According to PBEsol on HSE06 geometries, the As vacancy (V_As) in zinc blende gallium arsenide in F4̄3m, no. 216 (charge +2, spin 1/2, about C3v symmetry, nucleus: As with 4 Ga at 2.45 to 2.46 Å, 6.03 Å from the atom with the most spin, mean of 6 alike) (remark: this charge is never the stable one; the sign means little, as η is near 1) has a quadrupole coupling eQVzz/h of ⁷⁵As of 8.83 MHz.